Simulation summary

CoZnO2 (space group R-3m), initially R-3m / rigid-ion Morse (force field) / total energy with respect to the P3m1 structure -66.52 meV per atom
RuCo (space group Pm-3m) / MACE-MPA-0 (machine-learned potential) / total energy with respect to the P3m1 structure 196.8 meV per atom
Ge2Si (space group I4/mmm) / WC (remark: doubtful: it includes the strain energy of another functional's geometry) / total energy with respect to the P3m1 structure 347.8 meV per atom
2H-SiC (space group P63mc), initially wurtzite / PW91 (remark: doubtful: it includes the strain energy of another functional's geometry) / total energy with respect to the P3m1 structure 3.56 meV per atom
LiAlO2 (space group R3m) / GGA-PBEsol / total energy with respect to the P3m1 structure -180.5 meV per atom
TaC (space group P63mc), initial space group P63mc, form 1 / RPBE (remark: doubtful: it includes the strain energy of another functional's geometry) / total energy with respect to the P3m1 structure -4.17 meV per atom
ZrNbN2 (space group P4/mmm) / GGA-PBEsol (remark: doubtful: it includes the strain energy of another functional's geometry) / total energy with respect to the P3m1 structure -459.2 meV per atom
NaSbTe2 (space group R-3m) / PET-OMat-S (machine-learned potential) / total energy with respect to the P3m1 structure -112.7 meV per atom
ScAlN2 (space group Pna21) / GGA-PBE / total energy with respect to the P3m1 structure -60.53 meV per atom
cubic perovskite LaScO3 (space group Pm-3m) / SevenNet-0 (machine-learned potential) / total energy with respect to the P3m1 structure 1.69 meV per atom
2H-CuAlO2 (space group P63/mmc) / SevenNet-0 (machine-learned potential) / total energy with respect to the P3m1 structure -445.8 meV per atom
AgTlSe2 (space group R-3m) / vdW-DF-cx (remark: doubtful: it includes the strain energy of another functional's geometry) / total energy with respect to the P3m1 structure -103.9 meV per atom
ordered Cd0.5Hg0.5Se (space group P-4m2) / GGA-PBE / total energy with respect to the P3m1 structure -2.51 meV per atom
β-CuGaO2 / PBE+D3(BJ) / total energy with respect to the P3m1 structure -141.3 meV per atom
15R-ZnS / GGA-PBE (remark: doubtful: it includes the strain energy of another functional's geometry) / total energy with respect to the P3m1 structure -0.61 meV per atom
L10 FePd (space group P4/mmm) / MEAM (force field) / total energy with respect to the P3m1 structure -84.55 meV per atom